crystal  symmetry  case  method  remark  result
NiCo<sub>2</sub>Al<sub>3</sub>  I4/mmm, no. 139  -  PET-OMat-S (machine-learned potential)  -  lowest optical-branch frequency at the BZ center (negative for an imaginary mode) 151.4 1/cm
MgSnAs2O8  C2/m  -  r2SCAN  -  electron band mass 0.38 m0
URuB4  Cmmm  +3% uniaxial strain along [001]  r2SCAN  -  V/N 10.2 Å^3/atom
LaRuIrAsP  Imm2, no. 44  -  PBEsol  -  D(E) averaged from about 0.4 eV below to about 0.4 eV above E<sub>F</sub> 0.531 states/eV per atom; ΔE relative to the C2221 configuration -5.534 meV per atom
Co4Ag3Al  Cm  -  EAM (force field)  -  B<sub>0</sub> 129 GPa
RuPt6Ag3  P3m1  -  r2SCAN  -  heat of formation 0.03 eV/atom
C<sub>2</sub>As<sub>2</sub>F<sub>12</sub>N<sub>2</sub>Te<sub>4</sub>  P2<sub>1</sub>/c, no. 14  3 GPa  HSE06+D3(BJ)  -  electron band mass 1.37 m0
AgInSn  F-43m  -  PBEsol  -  B<sub>0</sub> 64 GPa
C<sub>10</sub>H<sub>6</sub>As<sub>4</sub>O<sub>4</sub>  Fmmm, no. 69  -  r²SCAN+D3(BJ)  -  D(E) averaged from about 0.4 eV below to about 0.4 eV above E<sub>F</sub> 0.052 states/eV per atom
Mn<sub>14</sub>CrCo  P4/mmm, no. 123  -  MEAM (force field)  without LO-TO splitting  top zone-centre optical mode 235 1/cm
Sr<sub>2</sub>Mo<sub>2</sub>CP<sub>2</sub>  C2/m, no. 12  -  r2SCAN  -  minimum first-shell distance around Sr 2.832 Å; first-shell Sr bond distance (max.) 2.832 Å
ScLu<sub>2</sub>TaO<sub>7</sub>  Cmcm, no. 63  -  MACE-MPA-0 (machine-learned potential)  -  V/N 12.5 Å^3/atom
Ga<sub>3</sub>In<sub>3</sub>P<sub>2</sub>Sb<sub>4</sub>  Cm, no. 8  -  PET-OMAD-S (machine-learned potential)  -  lowest optical-branch frequency at the BZ center (negative for an imaginary mode) 37.52 1/cm
Ti2WMoSe8  Cm  -  HSE06  doubtful: it includes the strain energy of another functional's geometry  heat of formation -0.83 eV/atom
Co3IrGe4  C2/m  -  BEEF-vdW  doubtful: it includes the strain energy of another functional's geometry  heat of formation -0.13 eV/atom
SrCuInS<sub>3</sub>  Cmcm, no. 63  -  AK13  -  computed E<sub>g</sub>^dir 1.133 eV